Computed values

Task: estimate the DFT-r2SCAN result for C in place of Ge or Si at the interface of Si0.75Ge0.25 on Si(110) (1.19×10¹⁴ per cm²) (remark: the alloy is an ordered stand-in).
Answer: E(impurity at interface) − E(impurity in bulk Si) -0.07 eV, E(solute at interface) − E(solute in bulk Si0.75Ge0.25) -0.05 eV, dopant energy difference (Si0.75Ge0.25 interior minus Si interior) -0.01 eV and band offset shift (Si0.75Ge0.25 − Si) -0.01 eV